Formula & Symmetry & Case & Functional & Remark & Result \\
\hline
polar orthorhombic HfO$_2$ (space group 29) with cation-site La at 6.25% and compensating O vacancies on 1.56% of the O sublattice & - & (111) film at +1% biaxial strain, one quasi-random Hf30La2O63 cell & r2SCAN+rVV10 & - & Bader charge of La (average) 2.14 e; Bader charge of Hf (average) 2.73 e; Bader charge of O (average) -1.37 e \\
initially bare Si(100), with buckled dimers (p(2×2)), after adsorbing 3.4 Cl per nm² & - & 1.18 nm² cell & r2SCAN+rVV10 & from a provisional projection & initial mean ICOHP of intact Si–Si backbonds, surface Si later bonded to 1 added Cl -5.59 eV; avg. ICOHP (Si–Si back bonds, intact), after modification, surface Si bound to 1 added Cl -5.29 eV \\
diffusion of the Mo vacancy along the coincidence interface of tetragonal MoSi2(110) with β-Si3N4(0001) & - & matched at 3:1 surface cells, rotated by 29.9°, Si3N4 strained by 3.1% and 2.8% & GGA-PBEsol & the same calculation in r2SCAN missed its lab check; an idealized interface & migration barrier E$_m$, [-111] direction 3.33 eV; in-plane hopping barrier perpendicular to [-111] 3.33 eV; excess migration barrier over bulk for the easiest direction -2.29 eV; migration barrier in the easiest direction minus the bulk's, plus the segregation energy -3.97 eV \\
gas-phase dissociative electron attachment e⁻ + SbEt → Sb⁻ + C2H5 & - & - & CCSD(T)//ωB97X-D3(BJ) & not checked against measurements & 0 K thermochemical limit for the reaction 0.85 eV \\
Cl-doped amorphous Ga-Zn-O (one Cl_O, Ga:Zn = 1:5) & - & mean over sites & DD-PBE0 & a learned potential made the glass; not checked against measurements; some of its traps are shallow in r2SCAN, and may ionise in a larger cell & (+/-) transition level below the conduction band 0.24 eV \\
gas-phase electron-impact dissociative ionization ClCN + e⁻ → N⁺ + CCl + 2e⁻ & - & parent molecule: cyanogen chloride & ωB97M-V//ωB97X-D3(BJ) & - & 0 K thermochemical limit for the reaction 22.44 eV \\
α-cristobalite SiO2(101) with 4.9 single silanols per nm² & - & band of the bend of CH bonded to two C and Hf (mixed with the C-C stretch of CH bonded to two C and Hf; the highest in wavenumber of 5 such; 2 modes per cell) at the reacting site before the step O-Hf(C5H5)(NMe2)2* → O-HfH(C5H5)(NMe2)* + MeN=CH2 (earlier: HfCp(NMe2)3 binds at O-H and loses NMe2 as HNMe2), 1.6 nm² cell & rev-vdW-DF2 & such values missed their lab check in r2SCAN+rVV10 & intensity-weighted band center in the harmonic approximation 1427 cm⁻¹ \\
H$_3$PO$_4$ attack on a Si(OSiH$_3$)(OH)F-OSiH$_3$ cluster representing SiO$_2$ with Si–O bond rupture in aqueous medium & - & 3 further explicit waters, etchant at 1 mol/L, associative path & ωB97M-V/SMD//B3LYP-D4 & this method missed its lab check; in ωB97M-V/SMD it lies below a neighboring minimum, so is no barrier from that side & G$_{rel}$ of the 1st TS (forming Si–O bond, 25 °C, zero at separated reactants) 32.4 kJ/mol \\
unsupported (110) nanosheet comprising 8 cationic layers of orthorhombic Pca21-Hf$_{0.5}$Zr$_{0.5}$O$_2$ & - & polar axis c, Hf and Zr in alternate planes, with 3 H2O taken up on each face per 37 Å² cell & LDA on r2SCAN+rVV10 geometries & the same calculation in r2SCAN+rVV10 missed its lab check & specific surface energy (mean of both faces, relative to the crystal and free H2O at 0 K) -0.7 J/m^2; ΔE per adsorbed H$_2$O with respect to the clean film (negative when adsorption is favored) -1.920 eV \\
isolated Al atom on suspended defect-free single-layer 2H-WSe$_2$, strained 2% biaxially in tension & - & where it lands, in a periodic sheet of 81 atoms & HSE06+rVV10 on r2SCAN+rVV10 geometries & the spin state depends on the k-mesh & energy of the highest occupied state referenced to the atom-side vacuum level -3.98 eV; LUMO level, with the atom-side vacuum level as zero -3.72 eV \\
amorphous Al$_2$O$_3$ with 7.2 OH per 100 Å² of surface & - & reaction C5H15N2OSi* + H* → C5H16N2OSi at a full inhibitor layer of tris(dimethylamino)(methyl)silane (bound by SiMe(NMe2)3 + H* → SiC5H15N2* + C2H7N; 1.8 per nm²), 1.11 nm² cell & transition-state theory on ωB97M-V//r2SCAN+rVV10 & r2SCAN+rVV10 missed its lab check on layers' densities and losses; one patch of a glass that a learned potential made; the slab has a lower form & log10 of the net rate per site in s⁻¹ at 150 °C, ignoring competing reactions -2.7; log10 of the net rate per site in s⁻¹ at 250 °C, ignoring competing reactions 1.7; log10 of the net rate per site in s⁻¹ at 350 °C, ignoring competing reactions 4.6; log10 of the net rate per site in s⁻¹ at 450 °C, ignoring competing reactions 6.8 \\
adsorbed H$_2$ on bare Co(0001) & - & coverage 1.19 per nm², reacted: split into 2 × H (on Co), 1 H-H bond opened & RPBE & the same calculation in r2SCAN+rVV10 missed its lab check; other products may be lower & E$_{ads}$ for reactive adsorption from the gas phase (negative if exothermic) -0.46 eV \\
the gas-phase ion-pair formation e⁻ + TaCl4 → TaCl3⁺ + Cl⁻ + e⁻ & - & - & B2GP-PLYP-D3(BJ)//ωB97X-D3(BJ) & not checked against measurements & 0 K thermochemical limit for the reaction 8.38 eV \\
surface reaction TaBr$_3$(a) → TaBr$_2$(a) + Br(a) on the N termination of ε-TaN(10-11) & - & - & harmonic transition-state theory on rev-vdW-DF2 & this method missed its lab check on barriers & log10 of the forward rate constant in s⁻¹ at 200 °C 10.6; log10 of the forward rate constant in s⁻¹ at 300 °C 11.0; log10 of the forward rate constant in s⁻¹ at 400 °C 11.2; log₁₀(k_−1/s⁻¹), reverse step, per site with θ = 1 for each reacting adsorbate, T = 300 °C 7.7 \\
near-interfacial V_O in an amorphous Al$_2$O$_3$/InGaZn$_4$O$_7$ bilayer, both layers amorphous & - & 1.4 Å into the amorphous InGaZn4O7 from interface 2, at a site bonded to 2 In + 2 Zn & r²SCAN & one site in one model; shallow levels aren't counted; a lower structure may be missing & charge state stable throughout the band gap of amorphous InGaZn$_4$O$_7$ 2 e \\
monoclinic HfO2 & P21/c & interstitial B, charge 0, spin 1/2, about C1 symmetry, nucleus: Hf with 7 O at 2.04 to 2.24 Å, 3.22 Å from the atom with the most spin & HSE & this charge is never the stable one & atomic spin population (Voronoi partitioning) 0.011 electrons; atomic s spin population ρ$_s$ (PAW sphere) 0.001 electrons; net p-electron spin within the atom's projector augmented-wave sphere 0.001 electrons; N$_d$↑ − N$_d$↓ in the atom's PAW sphere 0.010 electrons \\
clean RuAl(110) surface & - & N atom (bonded to 2 C and Si, and to Ru of the surface) of intact adsorbed SiMe3(NMe2), coverage 1.00 per nm² & r2SCAN ΔSCF on r2SCAN+rVV10 geometries & its lab check passed, but had no case like this & N 1s XPS peak position on a Fermi-referenced binding-energy scale calibrated with one measured line 399.31 eV \\
gas-phase dissociation GeCl3(OSiMe3) → GeCl2(OSiMe3) + Cl & - & - & PBE0-D3(BJ)//ωB97X-D3(BJ) & not checked against measurements & bond dissociation energy D_0 3.84 eV \\
polar orthorhombic (Pca21) ZrO2 with Mg on 3.12% of the cation sites and Ta on 6.25% of the cation sites & - & stress-free, one quasi-random Zr29Ta2MgO64 cell & GGA-PBEsol & not checked against measurements & mean optical dielectric constant 5.52 \\
bare GaN(10-10) & - & etch step Br2(g) → Br (on 1 Ga) + Br (on 1 N) (Br2 breaking its Br-Br bond), 0.99 nm² cell & transition-state theory on HSE06-D3(BJ)//r2SCAN+rVV10 & not checked against measurements; a lower path may exist & log₁₀[k(25 °C)/s⁻¹] for reaction from the adsorbed complex 10.3; log₁₀[k(250 °C)/s⁻¹] for reaction from the adsorbed complex 11.2; log₁₀[k(600 °C)/s⁻¹] for reaction from the adsorbed complex 11.6 \\
4H-silicon carbide & - & Va$_{\mathrm{Si}}$, on the quasi-cubic site of Si, net spin 3 μB at charge -1 and 2 μB at charge -2, in a metastable form at charge -1 & HISS & such values missed their lab check & spectral width of the emission at T = 0 K (h⁺ capture, initial q = -2) 0.42 eV \\
beta-Ga2O3 & C2/m & Te on O's site, on the O site with 3 Ga neighbours at a mean 1.91 Å, net spin 1 μB at charge +3 and 0 μB at charge +2 & HSE & one charge is never the lowest (negative U); such barriers missed their lab check, and real ones can be far lower & electron capture barrier E$_b$ (classical, CCD, initial charge state q = +3) 0.63 eV; Marcus barrier for electron capture in charge state +3 0.57 eV \\
gaseous SiMe3(OtBu) & - & name: (tert-butoxy)trimethylsilane & r2SCAN-D4//ωB97X-D3(BJ) & not checked against measurements & vertical ionization potential 8.92 eV; adiabatic ionisation energy 8.65 eV \\
tungsten trioxide (WO$_3$) & P2$_1$/c, No. 14 & Ta$_{\mathrm{i}}$ & r²SCAN & - & closest tantalum–oxygen distance, charge state +5 1.95 Å \\